{"formula": "Ag2O8Te3", "sg": "#14", "xc": "r²SCAN", "E_form [eV atom⁻¹]": -0.82}
{"formula": "Al3NTi2", "sg": "#194", "xc": "GGA-PBEsol", "E_form [eV atom⁻¹]": -0.80}
{"formula": "Be6Cd27Ga2S35", "sg": "#1", "xc": "HSEsol", "E_form [eV atom⁻¹]": -0.79}
{"formula": "KSe4Zr2", "sg": "#63", "xc": "r2SCAN+rVV10", "E_form [eV atom⁻¹]": -1.56}
{"formula": "AlBe2Rh", "sg": "#225", "xc": "r²SCAN", "E_form [eV atom⁻¹]": -0.43}
{"formula": "Al2C36MgSi34", "sg": "#8", "xc": "r2SCANh", "E_form [eV atom⁻¹]": -0.23}
{"formula": "Al2MgN4Si", "sg": "#7", "xc": "r²SCAN", "E_form [eV atom⁻¹]": -1.48}
{"formula": "Rh2Ti2V2N3", "sg": "P-3m1", "xc": "r²SCAN", "E_form [eV atom⁻¹]": -1.22}
{"formula": "CaF4K2", "sg": "#139", "xc": "r²SCAN", "E_form [eV atom⁻¹]": -3.46}
{"formula": "Ir2Nb3Pt6W", "sg": "#5", "xc": "r²SCAN", "E_form [eV atom⁻¹]": -0.60}
{"formula": "SrTa2O6 (strontium metatantalate)", "sg": "#155", "xc": "HSE", "E_form [eV atom⁻¹]": -3.06}
{"formula": "BCr2O6V", "sg": "#14", "xc": "r²SCAN", "E_form [eV atom⁻¹]": -2.52}
{"formula": "LaPdIn", "sg": "P-62m", "xc": "r²SCAN", "E_form [eV atom⁻¹]": -0.89}
{"formula": "AsGaO4Sr3Zn", "sg": "#129", "xc": "r²SCAN", "E_form [eV atom⁻¹]": -2.25}
{"formula": "ordered Ta0.8Nb0.2Re", "sg": "#166", "xc": "r²SCAN", "E_form [eV atom⁻¹]": -0.48}
{"formula": "CuKS4TiZn", "sg": "#40", "xc": "r²SCAN", "E_form [eV atom⁻¹]": -1.18}
{"formula": "Zn38PtGeTe40", "sg": "Pm", "xc": "r2SCAN+rVV10", "E_form [eV atom⁻¹]": -0.49}
{"formula": "Al2AsGa2Sb3", "sg": "#115", "xc": "r2SCAN+rVV10", "E_form [eV atom⁻¹]": -0.29}
{"formula": "C3Ga3ScTi2V3", "sg": "#36", "xc": "r²SCAN", "E_form [eV atom⁻¹]": -0.68}
{"formula": "C41Si39", "sg": "#8", "xc": "HSE", "E_form [eV atom⁻¹]": -0.23}
{"formula": "CuN2Se2Zr2", "sg": "#10", "xc": "GGA-PBEsol", "E_form [eV atom⁻¹]": -1.20}
{"formula": "TlPt2Se3", "sg": "P-3m1", "xc": "r²SCAN", "E_form [eV atom⁻¹]": -0.53}
{"formula": "CuS4Se4Zr4", "sg": "#216", "xc": "r²SCAN", "E_form [eV atom⁻¹]": -1.53}
{"formula": "Ni3Nb7O20", "sg": "P-1", "xc": "r²SCAN", "E_form [eV atom⁻¹]": -2.57}